Calculated properties

Crystal	Space group	Theory	Result
HfTi₂B₄	Immm, No. 71	r²SCAN	lowest principal value of ρ_e-ph at room temperature from the r2SCAN functional 8.34 micro-ohm cm; resistivity anisotropy ρ_max/ρ_min (r2SCAN) 2.56; ρ_ph(77 K) from Ziman's formula with r2SCAN 0.65 micro-ohm cm; temperature coefficient of resistivity (TCR) due to electron-phonon scattering at room temperature, calculated with r2SCAN 0.487 % per K; electron momentum relaxation time at room temperature (Drude model) 21.7 fs; Drude plasma frequency calculated with r2SCAN 4.12 eV
RbMoSbO₆	Ima2, No. 46	HSE06	theoretical electronic band gap 3.91 eV